an O vacancy in amorphous InGaZnO4, 168-atom sample no. 5 | HSE06 (relaxed in HSE06) + transition-state theory with r²SCAN prefactors (remark: a learned potential made the glass; not checked against measurements; corrected for the glass's own relaxation) | Arrhenius E_a of defect diffusivity D, charge +2, 100–400 °C: 1.18 eV | log10 D_0 (cm²/s), q = +2, 100–400 °C: -1.6